First-principles data

Crystal; Space group; Method; Result
RbZnRhF6; Imma; r2SCAN; "⟨q_Bader⟩(Rb) 0.94 e; ⟨q_Bader⟩(Zn) 1.54 e; ⟨q_Bader⟩(Rh) 1.68 e; ⟨q_Bader⟩(F) -0.69 e"
Ba3IrO6; P4/mnc; r2SCAN; "per-atom electron population of the occupied Ba(5p) states 5.9; centre of gravity of the occupied Ba 5p states with respect to the top of the valence band -11.60 eV; per-atom electron population of the occupied Ir(5d) states 6.0; centre of gravity of the occupied Ir 5d states with respect to the top of the valence band -4.92 eV; per-atom electron population of the occupied O(2p) states 5.1; centre of gravity of the occupied O 2p states with respect to the top of the valence band -2.46 eV"
Li2BaCl4; I-42d; r2SCAN+rVV10; average volume per atom 25 Å³ per atom
Sc3Ni4Si4; Immm; r2SCAN; "nickel electric field gradient (Vzz) -3.34 ×10²¹ V/m²; ηQ(Ni) 0.48; unsigned quadrupole coupling constant (QCC) of Ni 13.1 MHz; highest zero-field quadrupole resonance frequency of the Ni nuclei 6.78 MHz"
KPuS2; R-3m; r2SCAN+rVV10; "⟨q_Bader⟩(K) 0.80 e; ⟨q_Bader⟩(Pu) 1.82 e; ⟨q_Bader⟩(S) -1.31 e"
MgZn3; P6_3/mmc; r2SCAN; "unscreened free-electron (Drude) plasma energy 6.57 eV; smallest principal value of unscreened ħω_p 5.60 eV; position of the lowest plasmon resonance 12.04 eV; −ε′/ε″ (633 nm) 0.31; solar energy absorption of an opaque layer 30 %; T_vis of a 10 nm film 11 %"
TlIn2PaCl8; P2/m; r2SCAN+rVV10; "E above hull 80 meV per atom; cohesive energy 3.67 eV per atom; D_calc 4.05 g/cm3; spin-orbit-corrected formation energy per atom -1.579 eV per atom"
ZrSnCl6; R-3; r2SCAN+rVV10 shifted to the HSE06 gap; "direct absorption onset at α = 1 μm⁻¹ 3.19 eV; computed E_onset − Eg 0.10 eV; direct absorption onset at α = 10 μm⁻¹ 3.28 eV; α at 589 nm (direct transitions only) 0.00 per μm; photovoltaic efficiency limit of a 0.5 μm film from direct optical transitions 2.8 %"
Cs2PSe5; P-1; r2SCAN+rVV10; "elastic stiffness constant C11 29.0 GPa; elastic stiffness constant C12 6.7 GPa; elastic stiffness constant C13 7.2 GPa; elastic stiffness constant C22 23.0 GPa; elastic stiffness constant C23 11.1 GPa; elastic stiffness constant C33 26.3 GPa"
Cu3AsO4; P-43m; r2SCAN; "real permittivity ε′ at 633 nm 3.7; dielectric loss factor ε″ at 633 nm wavelength 2.9"
Ba2CuIn7; P-4m2; r2SCAN; "450 nm reflectance 61 %; 550 nm reflectance 57 %; 633 nm reflectance 59 %; 650 nm reflectance 60 %"
Cs2EuF6; P-3m1; r2SCAN; electron effective mass 37.00 m0
SrCoPdGe2; I-4m2; r2SCAN; "per-atom electron population of the occupied Co(3d) states 7.8; normalized first moment of the occupied Co 3d projected density of states about EF -2.10 eV; per-atom electron population of the occupied Pd(4d) states 9.3; normalized first moment of the occupied Pd 4d projected density of states about EF -3.76 eV; per-atom electron population of the occupied Ge(4s) states 1.6; normalized first moment of the occupied Ge 4s projected density of states about EF -8.79 eV"
C14H15Br2NO; P-1; r2SCAN+rVV10; "first-neighbor distance r(C–H) 1.08 Å; first-neighbor distance r(C–O) 1.23 Å; first-neighbor distance r(C–N) 1.36 Å; shortest C–C distance 1.38 Å; first-neighbor distance r(C–Br) 1.90 Å"
Fe5Si2B; I4/mcm; r2SCAN; "d(log moment)/d(log volume) 1.21; bulk modulus of elasticity 187 GPa"
Ba4SrNb3O12; Im-3m; r2SCAN; "interband imaginary permittivity ε″ at 3 eV 0.02; interband imaginary permittivity ε″ at 5 eV 4.1"